DFT results

- O vacancy with added 2 F near the interface of amorphous SiO₂ on amorphous InGaZnO₄ (model 2), within non-crystalline InGaZnO₄, 6.6 Å from interface no. 1: DFT-r2SCAN (remark: one site in one model; a nearby site is lower; a lower state of another sort isn't counted; a lower structure may be missing; not checked against measurements) passivation reaction energy (negative if exothermic) exchanging atoms with F2 molecules (Fermi level at mid-gap of amorphous InGaZnO4) -7.40 eV, passivation reaction energy (negative if exothermic) from 2 HF, releasing H2 (Fermi level at mid-gap of amorphous InGaZnO4) -1.77 eV
- tin on the gallium site with added fluorine near the interface of a-Al₂O₃ on a-InGaZnO₄, within non-crystalline InGaZnO₄, 6.9 Å from interface no. 1: HISS (remark: one site in one model; includes a wider rearrangement of the stack; not checked against measurements) passivation reaction energy (negative if exothermic) exchanging atoms with F2 molecules (Fermi level at mid-gap of amorphous InGaZnO4) -1.86 eV, passivation reaction energy (negative if exothermic) from HF, releasing 1/2 H2 (Fermi level at mid-gap of amorphous InGaZnO4) 1.18 eV
- As dangling bond (backed by one As, one Ga and one In) with added F near the interface of Al2O3 on As-terminated In0.5Ga0.5As(001), in In₀.₅Ga₀.₅As, 1.3 Å from the lower As-terminated In₀.₅Ga₀.₅As(001)/Al₂O₃ interface (no. 2): HISS (remark: one site in one model; the site was built around H, so may be tight; a lower structure may be missing; the passivant doesn't stay bonded at the defect; the defect moves or rebonds away from this site; not checked against measurements) passivation reaction energy (negative if exothermic) exchanging atoms with F2 molecules (Fermi level at mid-gap of In0.5Ga0.5As) -3.45 eV, passivation reaction energy (negative if exothermic) from HF, releasing 1/2 H2 (Fermi level at mid-gap of In0.5Ga0.5As) -0.40 eV
- an O vacancy with added F near the interface of amorphous HfO2 on amorphous In3GaZn2O8, 5.1 Å into the amorphous HfO2 from interface 1: HISS (remark: one site in one model; the defect moves or rebonds away from this site; a lower structure may be missing; not checked against measurements) passivation reaction energy (negative if exothermic) exchanging atoms with F2 molecules (Fermi level at mid-gap of amorphous In3GaZn2O8) -3.78 eV, passivation reaction energy (negative if exothermic) from HF, releasing 1/2 H2 (Fermi level at mid-gap of amorphous In3GaZn2O8) -0.74 eV
- regular Si-Si bond with added F near the interface of nitrided SiO2 on Si(001), 1.2 Å from interface 1 on the Si side: DFT-HSE06 (remark: one site in one model; not checked against measurements) passivation reaction energy (negative if exothermic) exchanging atoms with F2 molecules (Fermi level at mid-gap of Si) -3.33 eV, passivation reaction energy (negative if exothermic) from HF, releasing 1/2 H2 (Fermi level at mid-gap of Si) -0.42 eV
- C dangling bond with three Si neighbors and an added F atom near the polar 4H-SiC/SiO₂ interface, 4H-SiC(0001̄) C-face/SiO₂, interface no. 2, 1.0 Å on the semiconductor side: HISS (remark: one site in one model; the site was built around H, so may be tight; a lower structure may be missing; not checked against measurements) passivation reaction energy (negative if exothermic) exchanging atoms with F2 molecules (Fermi level at mid-gap of 4H-SiC) -3.10 eV, passivation reaction energy (negative if exothermic) from HF, releasing 1/2 H2 (Fermi level at mid-gap of 4H-SiC) -0.06 eV
- O-deficient site (V_O) with 2 F added, close to the a-Al₂O₃/a-In₃GaZn₂O₈ interface, within non-crystalline Al₂O₃, 0.4 Å from interface no. 1: HISS (remark: one site in one model; a lower structure may be missing; not checked against measurements) passivation reaction energy (negative if exothermic) exchanging atoms with F2 molecules (Fermi level at mid-gap of amorphous In3GaZn2O8) -4.29 eV, passivation reaction energy (negative if exothermic) from 2 HF, releasing H2 (Fermi level at mid-gap of amorphous In3GaZn2O8) 1.79 eV
- F-decorated O vacancy near the interface of amorphous HfO₂ on amorphous InGaZn₄O₇, within non-crystalline HfO₂, 1.8 Å from interface no. 1: HISS (remark: one site in one model; the defect moves or rebonds away from this site; a lower structure may be missing; not checked against measurements) passivation reaction energy (negative if exothermic) exchanging atoms with F2 molecules (Fermi level at mid-gap of amorphous InGaZn4O7) -2.11 eV, passivation reaction energy (negative if exothermic) from HF, releasing 1/2 H2 (Fermi level at mid-gap of amorphous InGaZn4O7) 0.93 eV